Calculated properties

| compound | symmetry | case | functional | remark | result |
|---|---|---|---|---|---|
| NbRu2Al | Fm-3m | Mo substituting for Al, 1 in 8 | rMS-RPBEl | - | density of states within about 0.4 eV of the Fermi level 0.280 states/eV per atom |
| Sc₇WSi₁₆ | C2 | middle pair | MACE-MPA-0 (machine-learned potential) | - | interaction energy of the pair (negative for attraction) 0.036 eV |
| Al₄P₃As | P3m1 | (112̄0) facet, 7.8 Å film | r2SCAN | - | electron affinity 3.79 eV |
| TiCu₃S₄ | P4̄3m | Se replacing S, 1 in 16 | SOGGA | - | substitution energy 0.25 eV |
| TaMoN | P4/nmm | Zr replacing Mo, 1 in 8 | PET-OMat-S (machine-learned potential) | - | substitution energy 0.58 eV |
| TeSe2 | C2 | sheet, 2 layers | r2SCAN+D3(BJ) | - | ionization potential 5.39 eV |
| Rh3NiGa2 | P4/mmm | (110) surface, 8.4 Å film | r2SCAN+rVV10 | - | work function 4.81 eV |
| Sn₆B₃O₉BrCl₂ | R3 | - | r2SCAN | - | mean electron effective mass 0.98 electron masses |
| YGa₃ | Pm3̄m | (111) facet, 9.7 Å film | PBEsol | - | density of states within about 0.2 eV of the Fermi level 0.386 states/eV per atom |
| CaIrInGa₂Al | Pmma | Sr replacing Ca, 1 in 4 | HSE06 | doubtful: it includes the strain energy of another functional's geometry | substitution energy 0.15 eV |
| Au4CuGa | - | (010) film, about 11 Å thick ({001} on the underlying tetragonal axes), with Pt for the outermost Au | PBEsol | - | mean distance to the nearest neighbour 2.567 Å; height between the outermost atoms 8.451 Å; distance from a replaced site to the nearest atom of the rest of the film 2.490 Å |
| MgRuAs | P6̄2m | (101̄0) facet, 17.3 Å film | LDA | - | density of states within about 0.2 eV of the Fermi level 0.557 states/eV per atom |